r2SCAN gives SrCa2CuF8 in P-1 a total magnetic moment per atom of 0.08 μB per atom.

r2SCAN gives Sr2AuF6 in Cmce a total magnetic moment per atom of 0.00 μB per atom.

r2SCAN gives Co3Ni4Pt2 in C2/m a total magnetic moment per atom of 1.07 μB per atom.

r2SCAN gives Zr2TiZn2 in Cmmm a total magnetic moment per atom of 0.00 μB per atom.

r2SCAN gives LiCaPuO5 in C2/c a total magnetic moment per atom of 0.00 μB per atom.

r2SCAN gives MoCr2Ga in P42/mmc a total magnetic moment per atom of 0.00 μB per atom.

r2SCAN+U gives FeAlTeO6 in P-31c a total magnetic moment per atom of 0.00 μB per atom.

r2SCAN gives Cs2URu3O12 in R-3m a total magnetic moment per atom of 0.00 μB per atom.

r2SCAN+rVV10 gives FrFeTe2 in Immm a total magnetic moment per atom of 0.00 μB per atom.

r2SCAN+U+rVV10 gives RbCoScCl6 in C2 a total magnetic moment per atom of 0.33 μB per atom.

r2SCAN gives Ag6TeF12 in R-3 a total magnetic moment per atom of 0.11 μB per atom.

r2SCAN+U gives Rb2Co(SeO4)2·6H2O in P21/c a total magnetic moment per atom of 0.10 μB per atom.

r2SCAN+U gives V5W3O20 in P-1 a total magnetic moment per atom of 0.11 μB per atom.

r2SCAN gives UP2O8I in C2/m a total magnetic moment per atom of 0.00 μB per atom.

r2SCAN gives NiRh2Ir in P4mm a total magnetic moment per atom of 0.15 μB per atom.

r2SCAN predicts that Ra2YbBiO6 in Fm-3m has a total magnetic moment per atom of 0.00 μB per atom.

r2SCAN predicts that Pu2F5 in C2/c has a total magnetic moment per atom of 0.00 μB per atom.

r2SCAN predicts that CrNi6Cu in P4/mmm has a total magnetic moment per atom of 0.00 μB per atom.

r2SCAN+rVV10 gives NaNpPo2 in R-3m a total magnetic moment per atom of 1.00 μB per atom.

r2SCAN+U gives NiIr2O6 in P42/mnm a total magnetic moment per atom of 0.20 μB per atom.

r2SCAN predicts that CrCo2Zn2 in I4/mmm has a total magnetic moment per atom of 0.00 μB per atom.

r2SCAN predicts that Ni2Pd3Cu4 in C2/m has a total magnetic moment per atom of 0.00 μB per atom.

r2SCAN predicts that YScCoRu in F-43m has a total magnetic moment per atom of 0.00 μB per atom.

r2SCAN+U gives NiP2O7 in P21 a total magnetic moment per atom of 0.00 μB per atom.

r2SCAN predicts that MnNbPdSe4 in Cm has a total magnetic moment per atom of 0.00 μB per atom.

r2SCAN+rVV10 gives Ba5Sb2AsO in Cmc21 a total magnetic moment per atom of 0.00 μB per atom.

r2SCAN+U gives Mo2P4O15 in P21 a total magnetic moment per atom of 0.00 μB per atom.

r2SCAN predicts that HfTiZnIn in P4mm has a total magnetic moment per atom of 0.32 μB per atom.

r2SCAN gives Co2TiIn in Fm-3m a total magnetic moment per atom of 0.00 μB per atom.

r2SCAN+rVV10 gives Na2AcPuSe4 in P2/m a total magnetic moment per atom of 0.62 μB per atom.

r2SCAN+U gives FeMoO4F in C2/c a total magnetic moment per atom of 0.00 μB per atom.

r2SCAN+U+rVV10 predicts that K2InVCl6 in P-1 has a total magnetic moment per atom of 0.00 μB per atom.